{"compound": "monoclinic Ag2CuP2O7", "space_group": "C2/c", "method": "DFT-r2SCAN", "specific heat c_v at 298 K [kJ/(kg K)]": 0.462}
{"compound": "Rb2BeF4", "space_group": "Pnma", "method": "DFT-r2SCAN", "specific heat c_v at 298 K [kJ/(kg K)]": 0.562}